Simulation summary

extra Cd atom in fluorosilicate glass (SiOF) with 7% F, in charge state 0, mean value across supercells by r2SCAN (remark: the glass is a bond-switching model) => Bader charge of Cd at the start of migration 0.13 e, total magnetic moment in the initial state of migration 0 Bohr magnetons, closest-atom distance from Cd at the starting site for migration 3.13 Å, host strain energy at the start of the migration path 0.02 eV